DFT results

Q: What does harmonic transition-state theory on optB88-vdW//rev-vdW-DF2 give for the reaction CH3CH2I* → CH2CH2I* + H* on Ru(0001) precovered with 3.1 Me-amd per nm² (1.59 nm² cell, Me-amd: N,N'-dimethylacetamidinate) (remark: the same calculation in rev-vdW-DF2 missed its lab check on clean surfaces' barriers; any barrier to entering the layer is left out; only an estimate, as no saddle converged; may be too fast, as any rise to the separated fragments isn't counted; a reactant or product has no intact minimum; further bonds break past the saddle)?
A: The log10 of the probability of reaction per impinging gas molecule at 300 °C, provided the layer does not block it is -4.9.

Task: estimate the harmonic transition-state theory on r2SCAN+rVV10//rev-vdW-DF2 result for MoCl₄* → MoCl₃* + Cl* on Mo(321) precovered with 7.2 Cl/nm² (1.11 nm² cell) (remark: the same calculation in rev-vdW-DF2 missed its lab check on clean surfaces' barriers; the saddle has no imaginary mode on a rigid slab; the layer rearranges into a higher form than its reference, and a lower one may exist; the saddle is mainly another motion than the bond's breaking; may be too fast, as any rise to the separated fragments isn't counted).
Answer: log10 of the probability of reaction per impinging gas molecule at 300 °C, provided the layer does not block it 0.0